Relaxed structures from a DFT study of the aqueous cleavage of the Si-Cl bond of Si(OH)3-Cl by water (helped by HF); 3 further explicit waters

They can include metastable forms and fragments. Learned potentials proposed many of the starting structures.

The reactants' complex (1 Cl, 1 F, 12 H, 7 O and 1 Si atoms, singlet), relaxed in B3LYP-D4 in a continuum of water:
22
pbc="F F F"
O -1.623 0.862 -3.066
Si -0.289 0.799 -2.142
O 0.129 -0.76 -2.08
O -0.579 1.471 -0.687
Cl 1.237 1.895 -3.044
O -2.55 0.362 0.991
F 0.305 -2.573 1.806
O -0.484 -0.444 2.54
O 1.826 -1.417 -0.119
O 1.356 1.004 1.093
H -2.004 1.718 -3.316
H 0.785 -1.056 -1.389
H 0.152 1.426 -0.008
H -2.985 -0.368 0.524
H -1.97 0.783 0.318
H -0.07 -1.649 2.143
H 0.201 0.177 2.194
H -1.305 -0.206 2.027
H 2.653 -1.873 -0.34
H 1.367 -1.98 0.545
H 1.779 0.208 0.691
H 2.071 1.619 1.32
